First-principles data

Calculations on ScAlSi (space group Cmcm, No. 63) with DFT-r2SCAN yield a stiffness matrix element C11 of 219 GPa, a stiffness matrix element C12 of 71.2 GPa, a stiffness matrix element C13 of 45.7 GPa, a stiffness matrix element C22 of 173 GPa, a stiffness matrix element C23 of 42.7 GPa and a stiffness matrix element C33 of 227 GPa.

Calculations on CaSb2F8 (space group C2/m) with r2SCAN+rVV10 yield a stiffness matrix element C44 of 16.2 GPa, a stiffness matrix element C55 of 29.0 GPa, a stiffness matrix element C66 of 7.9 GPa, a stiffness matrix element C15 of -2.0 GPa, a stiffness matrix element C25 of 12.9 GPa and a stiffness matrix element C35 of 7.5 GPa.

With DFT-r2SCAN, we obtain for SrNdCuS3 (space group Pnma, No. 62) a stiffness matrix element C11 of 118 GPa, a stiffness matrix element C12 of 26.1 GPa, a stiffness matrix element C13 of 39.4 GPa, a stiffness matrix element C22 of 130 GPa, a stiffness matrix element C23 of 34.1 GPa and a stiffness matrix element C33 of 68.0 GPa.

With r2SCAN+rVV10, we obtain for C7H14O2Cl2 (space group P1, No. 1) a stiffness matrix element C45 of -1.6 GPa, a stiffness matrix element C46 of -2.1 GPa and a stiffness matrix element C56 of 1.3 GPa.

Calculations on BaGaF5 (space group P21) with DFT-r2SCAN yield a stiffness matrix element C11 of 110 GPa, a stiffness matrix element C12 of 43.5 GPa, a stiffness matrix element C13 of 48.5 GPa, a stiffness matrix element C22 of 52.9 GPa, a stiffness matrix element C23 of 33.5 GPa and a stiffness matrix element C33 of 89.2 GPa.

With r2SCAN+U+rVV10, we obtain for Tl2VBr2Cl4 (space group C2/m) a stiffness matrix element C46 of 0.5 GPa.

Calculations on NdRh3B2 (space group P6/mmm, No. 191) with DFT-r2SCAN yield a stiffness matrix element C11 of 387 GPa, a stiffness matrix element C12 of 109 GPa, a stiffness matrix element C13 of 180 GPa, a stiffness matrix element C33 of 251 GPa and a stiffness matrix element C44 of 103 GPa.

Calculations on Ni2MnS6 (space group C2/m, No. 12) with r2SCAN+rVV10 yield a stiffness matrix element C44 of 56.5 GPa, a stiffness matrix element C55 of 11.4 GPa, a stiffness matrix element C66 of 7.7 GPa, a stiffness matrix element C15 of 0.0 GPa, a stiffness matrix element C25 of 4.1 GPa and a stiffness matrix element C35 of 20.9 GPa.